Ag(100) + 18.1 Br/nm² (adsorbed on the bare surface), 1.33 nm² cell | r2SCAN+rVV10 (remark: a rebuilt layer, which a real surface needn't reach; from a provisional projection) | ICOHP_avg,before of retained Ag–Ag back bonds for surface Ag that ends up bonded to 2 added Br -0.61 eV | ⟨ICOHP⟩ of intact Ag–Ag backbonds, after modification, surface Ag with 2 added Br -0.59 eV